crystal; symmetry; functional; remark; magnetic moment [μB/atom]
K₂PdI₂Br₄; C2/m, #12; r2SCAN+rVV10; -; 0.0
manganese palladium germanide MnPd₃Ge; P4/nmm, #129; DFT-PBE; -; 0.0
NdScO3; Pnma; DFT (r2SCAN); 4f moments left out; 0.0
V₂O₃(OH); Pmc2₁, #26; r2SCAN+U+rVV10; -; 0.4
sodium cadmium telluride Na₂CdTe; Fm3̄m, #225; r2SCAN+rVV10; -; 0.0
silver bismuth oxide AgBiO₂; P2₁/m, #11; DFT (r2SCAN); -; 0.0
Ca-Ir-In compound CaIr₂In; Pmma, #51; DFT (r2SCAN); -; 0.0
lanthanum nickel iodide La₂Ni₂I; R3̄m, #166; DFT (r2SCAN); -; 0.0
BaPbTi2O6; I4mm; DFT (r2SCAN); -; 0.0
cesium silver zinc phosphide Cs₂Ag₂ZnP₂; C2/m, #12; hybrid DFT (HSE06); -; 0.0
europium gold silicide EuAu₂Si₂; I4/mmm, #139; DFT (r2SCAN); -; 0.0
Mg-Ag compound MgAg₅; P6̄2m, #189; DFT (r2SCAN); -; 0.0
CaLuMnGe2; Cmcm; DFT (r2SCAN); -; 0.0
thallium lead trichloride; Cmcm, #63; r2SCAN+rVV10; -; 0.0
lithium vanadium fluoride LiVF₆; Fm3̄m, #225; DFT-PBE; -; 0.0
cesium cobalt bromide Cs₃CoBr₅; I4/mcm, #140; r2SCAN+U+rVV10; the magnetic order is undecided; 0.3
lithium uranium oxide LiU₂O₆; R3, #146; r2SCAN+U; the magnetic order is undecided; 0.1
calcium rhodium palladium boride CaRh₂PdB₂; Cmmm, #65; DFT (r2SCAN); -; 0.0
Hf5Pb; P-62m; DFT (r2SCAN); -; 0.0
W-Re-Ni-Os compound WRe₂Ni₂Os; P2₁/m, #11; DFT (r2SCAN); -; 0.0
strontium nickel phosphide SrNi₅P₃; Cmcm, #63; DFT (r2SCAN); -; 0.0
cesium manganese oxide Cs₂MnO₃; C2/c, #15; r2SCAN+U; -; 0.0
Li₃TeS₃Cl; R3m, #160; r2SCAN+rVV10; -; 0.0
zirconium vanadium fluoride ZrVF₆; P4/mmm, #123; r2SCAN+U; -; 0.0